{"compound": "VPt3", "space_group": "P21/m", "system": "(001) surface, 8.9 Å film", "method": "HSE06", "remark": "doubtful: it includes the strain energy of another functional's geometry", "γ_surf [J/m^2]": 1.6}
{"compound": "In2GaP2Sb (100)", "space_group": "I-4m2", "system": "8.4 Å film", "method": "r²SCAN+rVV10", "γ_surf [J/m^2]": 0.7}
{"compound": "CaRuAsF (101)", "space_group": "P4/nmm", "system": "10.8 Å film", "method": "PET-MAD-S 1.6 (machine-learned potential)", "γ_surf [J/m^2]": 1.2}
{"compound": "Fe2Si", "space_group": "P-3m1", "system": "(11-20) surface, 7.8 Å film", "method": "HSE06", "remark": "doubtful: it includes the strain energy of another functional's geometry", "γ_surf [J/m^2]": 1.4}
{"compound": "Zn2SiF8 (100)", "space_group": "C2/m", "system": "8.7 Å film", "method": "AM05", "remark": "doubtful: it includes the strain energy of another functional's geometry", "γ_surf [J/m^2]": 0.5}
{"compound": "TlPS3", "space_group": "Immm", "system": "(110) surface, 20.5 Å film", "method": "PBEsol", "γ_surf [J/m^2]": 0.1}
{"compound": "Pd2Se3 (0001)", "space_group": "R-3c", "system": "5.5 Å film", "method": "HSE06", "remark": "doubtful: it includes the strain energy of another functional's geometry", "γ_surf [J/m^2]": 0.6}
{"compound": "Hg2ZnSTe2", "space_group": "I-4m2", "system": "(100) surface, 4.3 Å film", "method": "r²SCAN+D3(BJ)-ATM", "γ_surf [J/m^2]": 0.3}